Computed values

ordered PtGe0.75Si0.25 (space group #6)
functional: DFT (r2SCAN)
electrons per atom (filled shells, Si 3p): 2.7
band centre from the Fermi level (filled shells, Si 3p): -5.08 eV

RaSrMn2O6 (space group #194)
functional: hybrid DFT (HSE06)
sizes of the largest moments within atomic spheres (Mn): 2.61 μB

RbCoIrCl6 (space group C2)
functional: r²SCAN+U+rVV10
electrons per atom (filled shells, Cl 3p): 5.5
band centre from the valence band top (filled shells, Cl 3p): -3.22 eV

Li2In(HPO4)(PO4) (space group #4)
functional: DFT (r2SCAN)
electron mass (along b): 0.56 m_e
electron mass (at 2° from [10−1]): 0.59 m_e
electron mass (at 26° from the normal to the bc plane): 0.68 m_e

Cu4AuSb (space group #216)
functional: DFT (r2SCAN)
states at the Fermi level: 0.19 per eV per atom

Ti5MnIr6 (space group #71)
functional: DFT (r2SCAN)
resistivity times mean free path along worst axis: 33.6 ×10⁻¹⁶ Ω m²

La3RhPd2InSn2 (space group #38)
functional: DFT (r2SCAN)
interband ε2 (0.5 eV): 36
interband ε2 (0.75 eV): 27
interband ε2 (1 eV): 23
interband ε2 (1.25 eV): 24
interband ε2 (1.5 eV): 24
interband ε2 (2 eV): 18

ScMg2Zr2 (space group #139)
functional: DFT (r2SCAN)
nearest neighbours (Mg–Mg): 3.11 Å
nearest neighbours (Mg–Zr): 3.19 Å
nearest neighbours (Sc–Sc): 3.19 Å

Tl2ZnCoF6 (space group #225)
functional: hybrid DFT (HSE06)
sizes of the largest moments within atomic spheres (Co): 2.67 μB

SrGeAs2 (space group I-42d)
functional: r²SCAN+rVV10 shifted to the HSE06 gap
refractive index at long wavelengths: 3.28
electronic permittivity: 10.8
refractive index at 589 nm: 4.19
birefringence at long wavelengths: 0.303
birefringence at 589 nm: 0.388
onset of direct absorption at 1 per μm: 1.45 eV

Ta2Ni3Ir3 (space group #47)
functional: DFT (r2SCAN)
wavelength (dip in reflectance): 400 nm
reflectance (dip in reflectance): 57 %

VMnRuIr (space group #216), Mössbauer hyperfine parameters of 99Ru
functional: DFT (r2SCAN)
field gradient's asymmetry (Ru): 0.00